DFT results

## CsReN2F2 [C2/c], (001) surface, 12.2 Å film
PBEsol results
ionization potential: 5.1 eV

## orthorhombic Ge2PtZr [Pmn2_1], (100)-oriented surface, 8.2-Å-thick slab
PBE results
work function: 4.1 eV

## monoclinic Pd2Se3Te [P2_1], sheet, layer count 2
rev-vdW-DF2 results
remark: doubtful
ionization potential: 5.0 eV

## orthorhombic O6Si2Zr [C222]
B3LYP results
theoretical band gap: 6.9 eV